{"compound": "Ba3Sr4O7", "space_group": "Immm", "method": "G0W0@r2SCAN, before the exciton", "calculated band gap by G0W0, before the exciton [eV]": 4.48}
{"compound": "Hf4NbN5", "space_group": "I4/m", "system": "compare: mixture", "method": "DFT-LDA", "volume in LDA [Å³ per atom]": 11.00, "formation energy in LDA [eV per atom]": -1.975}
{"compound": "Al5Ge", "space_group": "Cmmm", "method": "DFT (PBEsol)", "density [g/cm³]": 3.49, "energy above competing phases [meV/atom]": 46, "states at Fermi level [per eV per atom]": 0.40}
{"compound": "Y5Sb3", "space_group": "P63/mcm", "method": "r2SCAN meta-GGA", "remark": "the magnetic order is undecided", "net moment [μB per atom]": 0.16}